Ag2CuSbSe4(116) surface in I-42m; r2SCAN+rVV10 (remark: perhaps lowered by a distortion); surface energy per unit area 0.46 J/m²
BiAl(BO3)2 in C2, (111) surface; r2SCAN+rVV10; surface energy per unit area 1.02 J/m²
Na3BiO4(021) surface in P2/c; DFT-r2SCAN; surface energy per unit area 0.77 J/m²
Zr5Sn2C3(10-11) surface in R-3m; DFT-r2SCAN; surface energy per unit area 1.90 J/m²
Sb8S3 in R-3m, (0001) surface; r2SCAN+rVV10; surface energy per unit area 0.22 J/m²
Hf2Mn3Ni in R-3m, (12-32) surface; DFT-r2SCAN; surface energy per unit area 2.20 J/m²
Ni2GeO4 in Fd-3m, (100) surface, another cut; r2SCAN+U (remark: may be polar); surface energy per unit area 1.70 J/m²
IrZnIn(101) surface in Pnma; DFT-r2SCAN; surface energy per unit area 1.15 J/m²